DFT-HSE06 predicts that tetragonal MgZn$_{4}$Se$_{5}$ in I$\bar{4}$ has a theoretical least direct gap of 2.71 eV.

r2SCAN+DMFT at 600 K with a fixed double counting gives rhombohedral Mn$_{3}$FeSi$_{4}$ in R3 a resistivity's change with a tenth of the assumed scattering rate of 40 % and an electrons' thermal conductivity at 600 K by DMFT of 7.16 W/(m K).

r2SCAN+rVV10 predicts that orthorhombic RbAuSe in Cmcm has a bulk modulus of 19 GPa.

r2SCAN+rVV10 gives Ni2In-type Co$_{2}$Ge a volume of 11.4 Å³/atom.

DFT-r2SCAN gives SnV6O12 in R-3 (remark: the magnetic order is undecided) a largest atomic moment of 1.33 μB, a magnetisation of 0.61 T and a size of the spin polarisation at Fermi level of 100 %.

DFT-r2SCAN gives monoclinic KNdPdO$_{3}$ in C2/m a lattice thermal conductivity along a at 300 K by the Boltzmann equation in r2SCAN of 5.73 W/(m K), a lattice thermal conductivity along b at 300 K by the Boltzmann equation in r2SCAN of 5.49 W/(m K), a lattice thermal conductivity along c at 300 K by the Boltzmann equation in r2SCAN of 1.69 W/(m K), a free path beyond which half of the heat is carried at 300 K by the Boltzmann equation in r2SCAN of 36.3 nm, a mean lattice thermal conductivity with one isotope of each element at 300 K by the Boltzmann equation in r2SCAN of 4.29 W/(m K) and a share of the heat-carrying phonons' scattering that is by four-phonon collisions at 300 K by the Boltzmann equation in r2SCAN of 7.8 %.

DFT-r2SCAN predicts that BaZnB2O5 in C2 has a formation energy of -2.61 eV/atom.

r2SCAN+U gives monoclinic YNiF$_{5}$ in C2/c a shear modulus of 39 GPa and a Young's modulus of 104 GPa.

perturbation theory (r2SCAN) gives cristobalite-type BAsO$_{4}$ an electronic permittivity, as AMSET was given it of 2.9.

DFT-r2SCAN gives the (100) face of monoclinic Sr$_{2}$PdO$_{3}$ in C2/c a surface energy of 0.72 J/m2.

the Bethe-Salpeter equation for an X-ray absorption spectrum (on r2SCAN's bands) gives tetragonal SnF$_{4}$ in I4/mmm (remark: at one of F's 2 sites) a cross-section at the first peak of the F K edge by the Bethe-Salpeter equation of 1.50 Mb.

rev-vdW-DF2 predicts that orthorhombic LaTe$_{3}$ in Cmcm has a volume of 32.1 Å³/atom.

DFT-r2SCAN gives trigonal LaMg$_{2}$Bi$_{2}$ in P$\bar{3}$m1 a bulk modulus of 46 GPa.

HSE06+D3 predicts that AlSbSe3 in Cmc21 has a highest vibration at Γ, without the longitudinal shift, in HSE06 of 422 cm⁻¹, a scattering efficiency of the strongest Raman line above 50 cm⁻¹ in HSE06 of 5292.4 10⁻⁹ per cm and steradian, a share of the strongest Raman line in the spectrum's area, in HSE06 of 27 %, a scattering efficiency of all the Raman lines above 50 cm⁻¹, longitudinal ones aside, in HSE06 of 19860.4 10⁻⁹ per cm and steradian and a frequency of the strongest Raman line in HSE06 of 202 cm⁻¹.

r2SCAN+U predicts that brownmillerite (Ca$_{2}$FeAlO$_{5}$) has a density of 3.73 g/cm³ and an energy above competing phases of -1 meV/atom. When Ca2FeAlO5 (Ima2) is measured, the density is 3.77 g/cm³ (printed as relative density).

the Bethe-Salpeter equation for an X-ray absorption spectrum (on r2SCAN's bands) predicts that orthorhombic CaY$_{2}$Ge$_{4}$O$_{12}$ in Cmme (remark: at one of O's 4 sites) has a cross-section at the first peak of the O K edge by the Bethe-Salpeter equation of 1.46 Mb.

PBEsol, with the gap widened to HSE06's predicts that cubic SrSc$_{2}$Se$_{4}$ in Fd$\bar{3}$m has an electronic permittivity with the gap widened to HSE06's of 5.7 and a static permittivity with the gap widened to HSE06's of 18.3.

DFT-r2SCAN gives rhombohedral Sr$_{3}$Al$_{2}$O$_{6}$ in R$\bar{3}$c a magnetic moment of 0.00 μB/atom.

Boltzmann equation in the hybrid HSE06 gives monoclinic Lu$_{2}$HgO$_{4}$ in C2/m a share of the lattice thermal conductivity that is tunnelling between modes at 300 K by the Boltzmann equation in HSE06 of 10.83 %, a ratio of the best direction's lattice thermal conductivity to the worst's at 300 K by the Boltzmann equation in HSE06 of 1.44, a lattice thermal conductivity in its worst direction at 300 K by the Boltzmann equation in HSE06 of 2.78 W/(m K), a mean width of the phonons, as a share of their frequency, at 300 K by the Boltzmann equation in HSE06 of 3.13 %, a mean lattice thermal conductivity at 300 K by the Boltzmann equation in HSE06 of 3.34 W/(m K) and a mean lattice thermal conductivity in HSE06 at 300 K in grains of 20 nm of 1.74 W/(m K).

DFT-HSE06 gives Sr3Ge2P4 in P21/c a complexity factor of the electrons in HSE06 of 3.6, an electron mass in HSE06, in the lightest direction of 0.42 mₑ, an electron mass in HSE06, in the heaviest direction of 3.08 mₑ, a least vertical distance from the electrons' band to the next, near its edge, in HSE06 of 0.00 eV, an assured complexity factor of the electrons in HSE06 of 3.1 and an assured density-of-states mass of the electrons in HSE06 of 1.07 mₑ.

Boltzmann equation in r2SCAN+U gives triclinic AuCrO$_{4}$ in P$\bar{1}$ (remark: without scattering by spins) a ratio of the best direction's lattice thermal conductivity to the worst's at 300 K by the Boltzmann equation in r2SCAN+U of 2.47, a lattice thermal conductivity in its worst direction at 300 K by the Boltzmann equation in r2SCAN+U of 6.11 W/(m K), a mean lattice thermal conductivity at 300 K by the Boltzmann equation in r2SCAN+U of 11.36 W/(m K) and a mean lattice thermal conductivity in r2SCAN+U at 300 K in grains of 20 nm of 3.61 W/(m K).

r2SCAN+U predicts that Mg4Fe3GaO4(BO3)4 in Pm has a theoretical least direct gap of 2.41 eV.

r2SCAN+U gives triclinic AlVO$_{4}$ in P$\bar{1}$ a share of the heat-carrying phonons' scattering that is by four-phonon collisions at 300 K by the Boltzmann equation in r2SCAN+U of 8.0 %.

r2SCANh gives monoclinic CaBiTaO$_{5}$ in P2$_{1}$ a volume of 13.9 Å³/atom.

r2SCANh predicts that triclinic FeVMoO$_{7}$ in P$\bar{1}$ has a magnetic moment of 0.00 μB/atom.

DFT-HSE06 gives NdBi2O4Cl in P4/mmm a density of 7.86 g/cm³ and an energy above competing phases of -56 meV/atom.

r2SCAN+U gives the (001) face of monoclinic Ni$_{2}$Ge$_{3}$O$_{8}$ in C2/m an ionization potential of 6.83 eV.

r2SCAN+rVV10 gives the (001) face of orthorhombic CsLa$_{2}$AgS$_{4}$ in Cmcm a surface energy of 0.59 J/m2.

r2SCAN+rVV10 predicts that tetragonal ZnBeSe$_{2}$ in I$\bar{4}$2d has a magnetic moment of 0.00 μB/atom.

Boltzmann equation in r2SCAN predicts that rhombohedral Bi$_{6}$MoO$_{12}$ in R$\bar{3}$ has a share of the lattice thermal conductivity that is tunnelling between modes at 300 K by the Boltzmann equation in r2SCAN of 44.38 %, a ratio of the best direction's lattice thermal conductivity to the worst's at 300 K by the Boltzmann equation in r2SCAN of 1.43, a lattice thermal conductivity in its worst direction at 300 K by the Boltzmann equation in r2SCAN of 1.08 W/(m K), a mean width of the phonons, as a share of their frequency, at 300 K by the Boltzmann equation in r2SCAN of 7.83 % and a mean lattice thermal conductivity at 300 K by the Boltzmann equation in r2SCAN of 1.24 W/(m K).

Boltzmann equation in r2SCAN gives monoclinic AgGaTeS in Cc a share of the lattice thermal conductivity that is tunnelling between modes at 300 K by the Boltzmann equation in r2SCAN of 9.00 %, a ratio of the best direction's lattice thermal conductivity to the worst's at 300 K by the Boltzmann equation in r2SCAN of 1.35, a lattice thermal conductivity in its worst direction at 300 K by the Boltzmann equation in r2SCAN of 0.89 W/(m K), a mean width of the phonons, as a share of their frequency, at 300 K by the Boltzmann equation in r2SCAN of 3.60 % and a mean lattice thermal conductivity in r2SCAN at 300 K of 1.02 W/(m K).

DFT-r2SCAN gives cubic Ti$_{4}$Zn$_{2}$N in Fd$\bar{3}$m a bulk modulus of 156 GPa.